DFT results

N12 predicts that Zr incorporated on the Bi sublattice (ZrBi) (site 2 of 2) in a sheet of SnGeBi4Te8 (1 in 8) (remark: doubtful) has a work function of 3.82 eV.
LDA gives Cu incorporated on the Hg sublattice (CuHg) in tetragonal mercury selenide (HgSe) in P42/mnm, #136 (1 in 16) (remark: doubtful: it includes the strain energy of another functional's geometry) a substitution energy of 0.53 eV.
r2SCAN+rVV10 gives hexagonal Ca2Au3Bi in P6/mmm, #191 a formation energy per atom of -0.68 eV/atom.
HSE gives a (111)-oriented film of tantalum dihydride (TaH2) (about 10 Å thick, with N for the outermost H) (remark: doubtful: the average over energy may be far from the value at the Fermi level itself, and can even change the other way) a density of states N(E) averaged over approximately E_F ± 0.2 eV of 0.355 states/eV per atom.
r²SCAN gives monoclinic TlAuI6(100) surface in C2/m, #12 (21.6 Å film) an electron affinity (EA) of 5.03 eV.
OFR2 gives the (110) surface of Ca2Ge3O8 in C2/m (15.4 Å film) (remark: doubtful: it includes the strain energy of another functional's geometry) a surface formation energy of 1.02 J m-2.
HISS gives trigonal Pd2CuIn(11-20) surface in P3m1, #156 (8.7 Å film) (remark: doubtful: it includes the strain energy of another functional's geometry) a surface formation energy of 0.51 J m-2.
r²SCAN gives neutral Co on the Mn site (Co_Mn) in tetragonal V2MnCo9 in P4/mmm, #123 (48-atom cell) (remark: doubtful) a density of states N(E) averaged over approximately E_F ± 0.4 eV of 0.813 states/eV per atom, a spin polarisation in the vicinity of the Fermi level of -66.65 %, a total magnetization of the cell of 51.24 Bohr magnetons and a maximum local spin moment of 3.653 Bohr magnetons.
optPBE-vdW predicts that monoclinic Sc6As2S(110) surface in C2/m, #12 (3.5 Å film) has a work function of 3.17 eV.
PET-OMAD-S+D3(BJ) (machine-learned potential) predicts that an isolated sheet of monoclinic Sn4PtS5Se5 in Cm, #8 (1 layer) has a formation energy per atom of -0.33 eV/atom.
PET-OMat-S (machine-learned potential) predicts that tetragonal Hf4CoBi2 in I4/mcm, #140 has a C44 of 37.59 GPa, a Poisson's ratio (Hill) of 0.290, a longitudinal wave velocity of the polycrystalline aggregate of 3.217 km/s, a polycrystalline shear wave velocity of 1.750 km/s and a Debye temperature Θ_D from the average sound velocity of 205.0 K.
PBEsol+DMFT predicts that trigonal MgLaPd2Ge2(10-10) surface in P-3m1, #164 (7.5 Å film) has a largest screened d-shell local moment in the paramagnetic phase of 0.015 Bohr magnetons, a largest unscreened (instantaneous) d-shell local moment of 0.705 Bohr magnetons and a quasiparticle mass enhancement 1/Z of 1.006.
PET-OMat-S (machine-learned potential) predicts that a neutral Ir vacancy (VIr) (site 3 of 3) in tetragonal MnIr7 in I4/mmm, #139 (32-atom cell, Ir-rich) has a ΔE_f of 1.99 eV.
vdW-DF-C09 predicts that tetragonal Ag4CuZn5 in P4/mmm, #123 has a density of states N(E) averaged over approximately E_F ± 0.2 eV of 0.249 states/eV per atom.
LDA gives Br substituting for S (next to 1 Ag, 1 In and 2 Sb) in AgInSbS4 in Imma (1 in 16) a density of states N(E) averaged over approximately E_F ± 0.4 eV of 0.301 states/eV per atom.
rev-vdW-DF2 gives a neutral Ir vacancy (VIr) in tetragonal SrMg2Ir4Si4 in I-42m, #121 (33-atom cell, from the pure elements) (remark: doubtful: it includes the strain energy of another functional's geometry) a ΔE_f of 2.26 eV.